Compound & Symmetry & Case & Theory & Remark & Result \\
\hline
amorphous InGaZnO4 (cooled at 3 K/ps) & - & O atom (bonded to 2 In and 1 Ga; to 2 In, 1 Ga and 1 Zn without the defect; 2.42 Å from the defect) at an O vacancy holding one H (charge -1; as H on metal; the missing O was bonded to 3 In; nearest metals In at 1.6 Å, In at 2.1 Å, In at 2.2 Å, Ga at 2.9 Å and Ga at 3.5 Å) & HSE06 on r2SCAN geometries & such values missed their lab check; a learned potential made the glass; metals trap two of the electrons, and in HSE06 such forms are almost never as stable as charge +1 & ¹⁷O NMR quadrupolar coupling parameter C_Q 3.95 MHz \\
polar orthorhombic (Pca21) ZrO$_2$ with Sm on 12.5% of the cation sites and compensating vacancies on 3.12% of the O sites & - & zero pressure, one Zr$_{28}$Sm$_4$O$_{62}$ SQS & r2SCAN+rVV10 & not checked against measurements; a more distorted form of the stress-free polar phase is lower & Hill bulk modulus, B$_H$ 205 GPa; VRH shear modulus 87 GPa \\
a-Si$_3$N$_4$ with an areal density of 4.3 per nm² for NH$_2$ and 4.3 per nm² for NH & - & ethanethiol adsorbed, in-plane cell area 1.16 nm² & transition-state theory on ωB97M-V//r2SCAN+rVV10 & not checked against measurements; one patch of a glass that a learned potential made; the slab has a lower form & Arrhenius activation energy for molecular desorption (250 °C) 0.54 eV; log10 of the molecular desorption rate constant in s⁻¹ at 150 °C 10.0; log10 of the molecular desorption rate constant in s⁻¹ at 250 °C 11.3; log10 of the molecular desorption rate constant in s⁻¹ at 350 °C 12.1; log10 of the molecular desorption rate constant in s⁻¹ at 450 °C 12.7 \\
nickel monoaluminide & Pm-3m & Hf at the Al position (HfAl) & LAK + defect scattering theory & not checked against measurements & residual resistivity per atomic percent in the dilute limit 5.98 μΩ cm per at.% \\
Si & Fd-3m & (311) surface, 18.0 Å slab, with a stepped cut in a cell of 7.69 × 13.33 Å at 73°, on one of the slab's two faces, for the Si atom 0.42 Å below the outermost atom & DFT (r2SCAN) & - & Bader effective charge Q 0.19 e; nearest-neighbor Si-Si distance 2.424 Å \\
bixbyite indium sesquioxide & - & Ir at the In position (IrIn), charge 0, on the In site with 6 O at 2.18 Å, atom: O with 1 Ir at 2.09 Å and 3 In at 2.16 to 2.22 Å, 2.1 Å from the defect & HSE06 ΔSCF on r2SCAN geometries & such values missed their lab check & O 1s XPS chemical shift relative to the defect-free host 0.11 eV \\
Al$_2$Y & Fd-3m & 0.2 atomic percent excess yttrium & PBEsol + dilute-defect thermodynamics & the same calculation in r2SCAN missed its lab check on diffusion in compounds & effective diffusion activation energy at 300 °C, Al-site vacancy mechanism, E$_f$ + E$_m$ 1.90 eV; effective diffusion activation energy at 300 °C, Y-site vacancy mechanism, E$_f$ + E$_m$ 3.71 eV; total effective activation energy Q for diffusion by the Al antisite/vacancy defect pair at 300 °C, sum of formation and migration terms 7.92 eV; total effective activation energy Q for diffusion by the Y antisite/vacancy defect pair at 300 °C, sum of formation and migration terms 1.95 eV; total effective activation energy for diffusion by vacancy pairs (divacancies) at 300 °C, formation plus migration 4.69 eV; effective activation energy for diffusion via the Al interstitial at 300 °C (formation + migration) 4.50 eV \\
interstitial Zn atom in organosilicate glass (SiCOH) with 25% CH$_2$ bridges & - & mean of per-cell minimum-energy sites & r2SCAN+rVV10 on r2SCAN geometries & not checked against measurements; the glass is a bond-switching model & transition level (+2/0) above E$_v$ 1.37 eV \\